Computed values

We ran harmonic transition-state theory on rev-vdW-DF2 on the reaction Co(tmeda)Cl2* + BH2* → Co(tmeda)Cl* + BH2Cl* on Co(0001) (tmeda: tetramethylethylenediamine) (remark: this method missed its lab check on barriers; a bond is so stretched that an adsorbate may be little more than its pieces; the barrier may be far too high, as the path may not begin at the reactant's lowest pose; the path's real top is probably higher; only an estimate, as no saddle converged; further bonds break past the saddle) and found that its log10 of the forward rate coefficient in s⁻¹ per surface site at 200 °C, for unit coverages of the reactants is -4.7, its log10 of the forward rate coefficient in s⁻¹ per surface site at 300 °C, for unit coverages of the reactants is -1.7 and its log10 of the forward rate coefficient in s⁻¹ per surface site at 400 °C, for unit coverages of the reactants is 0.3. We ran harmonic transition-state theory on optB88-vdW//rev-vdW-DF2 on the bond-breaking step Mo(PF3)6* → Mo(PF3)5* + PF3* on the Mo/Si-terminated (110) slab of tetragonal MoSi2 (remark: the same calculation in rev-vdW-DF2 missed its lab check on barriers; only an estimate, as no saddle converged) and found that its log10 k_fwd (s⁻¹) at 200 °C is 1.3, its log10 k_fwd (s⁻¹) at 300 °C is 3.4, its log10 k_fwd (s⁻¹) at 400 °C is 4.9, its log10 of the reverse reaction rate per site in s⁻¹ at unit coverages and 300 °C is -8.6 and its log10 of the reactive sticking probability at 300 °C is -7.7. We ran harmonic transition-state theory on optB88-vdW//rev-vdW-DF2 on the reaction CHCHC* → CHC* + CH* on Ir(211) precovered with 5.5 O per nm² (1.09 nm² cell) (remark: the same calculation in rev-vdW-DF2 missed its lab check on clean surfaces' barriers) and found that its log10 k_fwd (s⁻¹) at 200 °C is -2.1, its log10 k_fwd (s⁻¹) at 300 °C is 0.6, its log10 k_fwd (s⁻¹) at 400 °C is 2.5 and its log10 of the reverse reaction rate per site in s⁻¹ at unit coverages and 300 °C is -2.3. We ran harmonic transition-state theory on r2SCAN+rVV10//rev-vdW-DF2 on the elementary step cyclo[CH2CHCHCHCHCHCHCH]* → cyclo[CHCHCHCHCHCHCHCH]* + H* on η2-phase CuAl(001) with mixed Al/Cu termination (lattice setting b < c < a) (remark: the same calculation in rev-vdW-DF2 missed its lab check on barriers) and found that its log10 k_fwd (s⁻¹) at 200 °C is 5.2, its log10 k_fwd (s⁻¹) at 300 °C is 6.7, its log10 k_fwd (s⁻¹) at 400 °C is 7.8 and its log10 of the reverse reaction rate per site in s⁻¹ at unit coverages and 300 °C is 3.8. We ran harmonic transition-state theory on r2SCAN+rVV10//rev-vdW-DF2 on the reaction Zr(CH3)2Cp2* → Zr(cyclo[CCHCHCHCH])(CH3)2(Cp)* + H* on Al-terminated D023-ZrAl3(110) (remark: the same calculation in rev-vdW-DF2 missed its lab check on barriers) and found that its log10 k_fwd (s⁻¹) at 200 °C is 5.2, its log10 k_fwd (s⁻¹) at 300 °C is 6.5, its log10 k_fwd (s⁻¹) at 400 °C is 7.4, its log10 of the reverse reaction rate per site in s⁻¹ at unit coverages and 300 °C is 1.5 and its log10 of the reactive sticking probability at 300 °C is -4.9. We ran harmonic transition-state theory on optB88-vdW//rev-vdW-DF2 on the decomposition of surface-bound CHOH to surface-bound COH and hydrogen adatom on Rh(100) (remark: the same calculation in rev-vdW-DF2 missed its lab check on barriers) and found that its log10 k_fwd (s⁻¹) at 200 °C is 10.7, its log10 k_fwd (s⁻¹) at 300 °C is 11.1, its log10 k_fwd (s⁻¹) at 400 °C is 11.4 and its log10 of the reverse reaction rate per site in s⁻¹ at unit coverages and 300 °C is 3.8. We ran harmonic transition-state theory on rev-vdW-DF2 on the Langmuir–Hinshelwood step N2H4* + I* → NH2NH* + HI* on the (110) surface of Mo precovered with 5.3 I per nm² (supercell area of 1.12 nm²) (remark: this method missed its lab check on clean surfaces' barriers; the layer rearranges into a higher form than its reference, and a lower one may exist; the barrier may be too high, as the path starts above the reactants' lowest state) and found that its log10 of the forward rate coefficient in s⁻¹ per surface site at 200 °C, for unit coverages of the reactants is -3.3, its log10 of the forward rate coefficient in s⁻¹ per surface site at 300 °C, for unit coverages of the reactants is -0.3 and its log10 of the forward rate coefficient in s⁻¹ per surface site at 400 °C, for unit coverages of the reactants is 1.7. We ran harmonic transition-state theory on optB88-vdW//rev-vdW-DF2 on N2H4* → NH2NH* + H* on Ru(10-15) precovered with 8.9 O/nm² (supercell area of 1.35 nm²) (remark: the same calculation in rev-vdW-DF2 missed its lab check on clean surfaces' barriers; the layer rearranges into a higher form than its reference, and a lower one may exist; the search may have missed a lower arrangement of the layer) and found that its log10 k_fwd (s⁻¹) at 200 °C is 0.1, its log10 k_fwd (s⁻¹) at 300 °C is 2.5, its log10 k_fwd (s⁻¹) at 400 °C is 4.1 and its log10 of the reverse reaction rate per site in s⁻¹ at unit coverages and 300 °C is 7.6. When the reaction Co(acac)3* → Co(CH3C(O)CHC(CH2)O)(acac)2* + H* on Si-terminated CoSi2(111) precovered with 2.0 acac per nm² (1.49 nm² cell, acac: acetylacetonate) is calculated with harmonic transition-state theory on optB88-vdW//rev-vdW-DF2 (remark: the same calculation in rev-vdW-DF2 missed its lab check on clean surfaces' barriers; may be too fast, as any rise to the separated fragments isn't counted), the log10 k_fwd (s⁻¹) at 200 °C is -0.7, the log10 k_fwd (s⁻¹) at 300 °C is 1.5, the log10 k_fwd (s⁻¹) at 400 °C is 3.0 and the log10 γ (reaction probability per gas-phase collision with the surface, no blocking by the layer, 300 °C) is -6.7. We ran harmonic transition-state theory on optB88-vdW//rev-vdW-DF2 on the CH–O bond-breaking step HCO* → CH* + O* on Ni-terminated δ-Ni2Si(100) (b < a < c) with 15.3 Si nm⁻² preadsorbed (supercell area of 1.05 nm²) (remark: the same calculation in rev-vdW-DF2 missed its lab check on clean surfaces' barriers) and found that its log10 k_fwd (s⁻¹) at 200 °C is 7.1, its log10 k_fwd (s⁻¹) at 300 °C is 8.2, its log10 k_fwd (s⁻¹) at 400 °C is 9.0 and its log10 of the reverse reaction rate per site in s⁻¹ at unit coverages and 300 °C is -9.6. When the reaction MoCl5* + SiH3* → MoCl4* + SiH3Cl* on Si-terminated Mo5Si3(110) is calculated with harmonic transition-state theory on rev-vdW-DF2 (remark: this method missed its lab check on barriers; a much lower path may exist; only an estimate, as no saddle converged; further bonds break past the saddle), the log10 of the forward rate coefficient in s⁻¹ per surface site at 200 °C, for unit coverages of the reactants is -11.5, the log10 of the forward rate coefficient in s⁻¹ per surface site at 300 °C, for unit coverages of the reactants is -7.0 and the log10 of the forward rate coefficient in s⁻¹ per surface site at 400 °C, for unit coverages of the reactants is -3.8. When the reaction Ti(C6H6)* → Ti(cyclo[CCHCHCHCHCH])* + H* on Si/Ti-terminated C54-TiSi2(131) (axes a < b < c) is calculated with harmonic transition-state theory on rev-vdW-DF2 (remark: this method missed its lab check on barriers), the log10 k_fwd (s⁻¹) at 200 °C is 3.7, the log10 k_fwd (s⁻¹) at 300 °C is 5.3, the log10 k_fwd (s⁻¹) at 400 °C is 6.5 and the log10 of the reverse reaction rate per site in s⁻¹ at unit coverages and 300 °C is 7.3. When the reaction RuH2(PF3)4* → RuH2(PF3)3* + PF3* on Al-terminated RuAl(100) precovered with 14.9 Al per nm² (1.61 nm² cell) is calculated with harmonic transition-state theory on rev-vdW-DF2 (remark: this method missed its lab check on clean surfaces' barriers; the layer is metastable; may be too fast, as any rise to the separated fragments isn't counted), the log10 k_fwd (s⁻¹) at 200 °C is 7.2, the log10 k_fwd (s⁻¹) at 300 °C is 8.3, the log10 k_fwd (s⁻¹) at 400 °C is 9.1 and the log10 of the reactive sticking probability at 300 °C is -4.4. We ran harmonic transition-state theory on optB88-vdW//rev-vdW-DF2 on the reaction Si2Cl6* → 2 SiCl3* on Si-terminated TaSi2(10-12) precovered with 2.6 N(CH3)2 per nm² (supercell area of 1.53 nm²) (remark: the same calculation in rev-vdW-DF2 missed its lab check on clean surfaces' barriers; a lower path, on which other bonds change too, may exist; only an estimate, as no saddle converged; may be too fast, as any rise to the separated fragments isn't counted) and found that its log10 k_fwd (s⁻¹) at 200 °C is -1.4, its log10 k_fwd (s⁻¹) at 300 °C is 1.1, its log10 k_fwd (s⁻¹) at 400 °C is 2.9 and its log10 γ (reaction probability per gas-phase collision with the surface, no blocking by the layer, 300 °C) is -8.0. We ran harmonic transition-state theory on r2SCAN+rVV10//rev-vdW-DF2 on the reaction AlClI3* → AlClI2* + I* on Al/Cu-terminated θ-CuAl2(101) (remark: the same calculation in rev-vdW-DF2 missed its lab check on barriers) and found that its log10 k_fwd (s⁻¹) at 200 °C is 11.1, its log10 k_fwd (s⁻¹) at 300 °C is 11.4, its log10 k_fwd (s⁻¹) at 400 °C is 11.5 and its log10 of the reverse reaction rate per site in s⁻¹ at unit coverages and 300 °C is 0.8. When CH3N(CH)CHC(CH2)O* dissociation to CH3NCHC(CH2)O* and CH* on the mixed Ni/Si termination of NiSi(010) (b < a < c setting) is calculated with harmonic transition-state theory on r2SCAN+rVV10//rev-vdW-DF2 (remark: the same calculation in rev-vdW-DF2 missed its lab check on barriers), the log10 k_fwd (s⁻¹) at 200 °C is 0.5, the log10 k_fwd (s⁻¹) at 300 °C is 2.6, the log10 k_fwd (s⁻¹) at 400 °C is 4.1 and the log10 of the reverse reaction rate per site in s⁻¹ at unit coverages and 300 °C is -5.8. When the reaction Pt(CH2CHCH2)2* → Pt(CH2CHCH2)* + CH2CHCH2* on Si-terminated PtSi(011) (axes b < a < c) precovered with 17.7 Pt per nm² (supercell area of 1.58 nm²) is calculated with harmonic transition-state theory on optB88-vdW//rev-vdW-DF2 (remark: the same calculation in rev-vdW-DF2 missed its lab check on clean surfaces' barriers; the surface itself rearranges; may be too fast, as any rise to the separated fragments isn't counted), the log10 k_fwd (s⁻¹) at 200 °C is 11.1, the log10 k_fwd (s⁻¹) at 300 °C is 11.4, the log10 k_fwd (s⁻¹) at 400 °C is 11.6 and the log10 of the reactive sticking probability at 300 °C is 0.0. We ran harmonic transition-state theory on r2SCAN+rVV10//rev-vdW-DF2 on the reaction HCHO* → HCO* + H* on N-terminated ε-TaN(10-11) (remark: the same calculation in rev-vdW-DF2 missed its lab check on barriers) and found that its log10 k_fwd (s⁻¹) at 200 °C is 6.8, its log10 k_fwd (s⁻¹) at 300 °C is 7.8, its log10 k_fwd (s⁻¹) at 400 °C is 8.6, its log10 of the reverse reaction rate per site in s⁻¹ at unit coverages and 300 °C is 0.4 and its log10 of the reactive sticking probability at 300 °C is 0.0. We ran harmonic transition-state theory on rev-vdW-DF2 on the reaction SiH* → H* + Si* on Si-terminated Mo3Si(110) precovered with 5.9 O per nm² (supercell area of 1.35 nm²) (remark: this method missed its lab check on clean surfaces' barriers; the layer rearranges into a higher form than its reference, and a lower one may exist) and found that its log10 k_fwd (s⁻¹) at 200 °C is 8.2, its log10 k_fwd (s⁻¹) at 300 °C is 9.0, its log10 k_fwd (s⁻¹) at 400 °C is 9.6 and its log10 of the reverse reaction rate per site in s⁻¹ at unit coverages and 300 °C is 9.7. When the reaction step from Al(CH3)3* and NiCl2* to Al(CH3)3Cl* and NiCl* on the Ni(111) facet is calculated with harmonic transition-state theory on rev-vdW-DF2 (remark: this method missed its lab check on barriers; only an estimate, as no saddle converged), the log10 of the forward rate coefficient in s⁻¹ per surface site at 200 °C, for unit coverages of the reactants is 6.5, the log10 of the forward rate coefficient in s⁻¹ per surface site at 300 °C, for unit coverages of the reactants is 7.4 and the log10 of the forward rate coefficient in s⁻¹ per surface site at 400 °C, for unit coverages of the reactants is 8.0. We ran harmonic transition-state theory on optB88-vdW//rev-vdW-DF2 on the dissociation of adsorbed SiH2Cl to adsorbed SiH2 and Cl on Sc/Si-terminated ScSi(010) (unit cell with c < a < b) (remark: the same calculation in rev-vdW-DF2 missed its lab check on barriers) and found that its log10 k_fwd (s⁻¹) at 200 °C is 12.4, its log10 k_fwd (s⁻¹) at 300 °C is 12.4, its log10 k_fwd (s⁻¹) at 400 °C is 12.4 and its log10 of the reverse reaction rate per site in s⁻¹ at unit coverages and 300 °C is 2.9. We ran harmonic transition-state theory on r2SCAN+rVV10//rev-vdW-DF2 on the reaction AlH3(N(CH3)3)* → AlH3* + N(CH3)3* on Al-terminated Al3Ti(110) precovered with 3.6 CH3CH(CH3)O per nm² (1.4 nm² cell) (remark: the same calculation in rev-vdW-DF2 missed its lab check on clean surfaces' barriers; the layer rearranges into a higher form than its reference, and a lower one may exist; the barrier may be far too high, as the top wasn't joined to the reactant; no saddle, as the path falls straight to the products; may be too fast, as any rise to the separated fragments isn't counted) and found that its log10 k_fwd (s⁻¹) at 200 °C is 5.8, its log10 k_fwd (s⁻¹) at 300 °C is 7.1, its log10 k_fwd (s⁻¹) at 400 °C is 7.9 and its log10 γ (reaction probability per gas-phase collision with the surface, no blocking by the layer, 300 °C) is -3.2. We ran harmonic transition-state theory on r2SCAN+rVV10//rev-vdW-DF2 on the reaction Si(CH3)(N(CH3)2)* → SiN(CH3)2* + CH3* on W(110) (remark: the same calculation in rev-vdW-DF2 missed its lab check on barriers) and found that its log10 k_fwd (s⁻¹) at 200 °C is 1.8, its log10 k_fwd (s⁻¹) at 300 °C is 3.7, its log10 k_fwd (s⁻¹) at 400 °C is 5.0 and its log10 of the reverse reaction rate per site in s⁻¹ at unit coverages and 300 °C is -0.8. We ran harmonic transition-state theory on optB88-vdW//rev-vdW-DF2 on the elementary step SiClOCH3(ad) → CH3O(ad) + SiCl(ad) on HfSi(210) terminated by Si atoms (axis order b < c < a) (remark: the same calculation in rev-vdW-DF2 missed its lab check on barriers) and found that its log10 k_fwd (s⁻¹) at 200 °C is 7.5, its log10 k_fwd (s⁻¹) at 300 °C is 8.5, its log10 k_fwd (s⁻¹) at 400 °C is 9.2 and its log10 of the reverse reaction rate per site in s⁻¹ at unit coverages and 300 °C is 7.1. We ran harmonic transition-state theory on r2SCAN+rVV10//rev-vdW-DF2 on AlH2Cl(ads) → AlHCl(ads) + H(ads) on Al-terminated Ni2Al3(10-11) (remark: the same calculation in rev-vdW-DF2 missed its lab check on barriers) and found that its log10 k_fwd (s⁻¹) at 200 °C is 9.5, its log10 k_fwd (s⁻¹) at 300 °C is 10.1, its log10 k_fwd (s⁻¹) at 400 °C is 10.6, its log10 of the reverse reaction rate per site in s⁻¹ at unit coverages and 300 °C is 9.1 and its log10 of the reactive sticking probability at 300 °C is 0.0.